Crystal & Symmetry & System & Functional & Remark & Result \\
\hline
Hf$_{3}$C$_{2}$Si & P6$_{3}$/mmc & Ge-for-Si substitution, doped with 12.5% germanium & vdW-DF3-opt2 & - & density of states within about 0.4 eV of the Fermi level 0.271 states/eV per atom \\
PdPt$_{2}$Fe$_{8}$Mn & Pm & neutral Fe on the Pt site (next to 11 Fe and 1 Mn), 24-atom host supercell & WC & not the ground state & density of states within about 0.4 eV of the Fermi level 1.016 states/eV per atom; spin polarisation near the Fermi level -38.69 %; net spin moment of the cell 53.8 μB; largest spin moment on one atom 3.289 μB \\
NbTa$_{2}$Hf$_{3}$C$_{6}$ & P3m1 & Sc-for-Ta substitution (site 1 of 2), 1 out of 6 & OFR2 & - & density of states within about 0.4 eV of the Fermi level 0.252 states/eV per atom \\
V3Cu2 & I4/mmm & Ni substituting for Cu, 1 in 10 & DFT (r2SCAN) & - & density of states within about 0.4 eV of the Fermi level 0.756 states/eV per atom \\
Ga$_{3}$PdCa$_{3}$Ge$_{2}$ & P31m & neutral Ge on the Pd site, 54-atom host supercell & hybrid DFT (HSE06) & - & density of states within about 0.4 eV of the Fermi level 0.200 states/eV per atom \\
B2 PdCa & - & neutral N at an interstitial site, 32-atom host supercell & SG4 & - & density of states within about 0.4 eV of the Fermi level 0.383 states/eV per atom \\
Ni$_{5}$Si$_{3}$ & P6$_{3}$/mcm & Fe-for-Ni substitution (8-fold site), 1 out of 20 & DFT-PBEsol & - & density of states within about 0.4 eV of the Fermi level 0.389 states/eV per atom \\
ZnCu$_{6}$Pt & P4/mmm & - & BEEF-vdW & - & density of states within about 0.4 eV of the Fermi level 0.275 states/eV per atom \\